DFT results

ZrTi2Ru [P4mm] / HSE06 / elastic constant C13 96.47 GPa / elastic constant C33 213.3 GPa / elastic constant C44 71.10 GPa / Poisson's ratio (Hill average) 0.287 / longitudinal speed of sound in a polycrystal 5.933 km/s / transverse speed of sound in a polycrystal 3.244 km/s
Cs3AuI2 [I4/mmm] / HSE06 / elastic constant C13 2.55 GPa / elastic constant C33 19.36 GPa / elastic constant C44 2.46 GPa / Poisson's ratio (Hill average) 0.285 / longitudinal speed of sound in a polycrystal 1.837 km/s / transverse speed of sound in a polycrystal 1.007 km/s
CsBe4P3 [P4/mmm] / GAM / elastic constant C13 22.65 GPa / elastic constant C33 92.11 GPa / elastic constant C44 32.65 GPa / Poisson's ratio (Hill average) 0.203 / longitudinal speed of sound in a polycrystal 5.758 km/s / transverse speed of sound in a polycrystal 3.515 km/s
V2SSe2Te [P3m1] / rVV10 / elastic constant C13 17.09 GPa / elastic constant C33 47.55 GPa / elastic constant C44 9.54 GPa / largest spin moment on one atom 1.016 μB / Poisson's ratio (Hill average) 0.263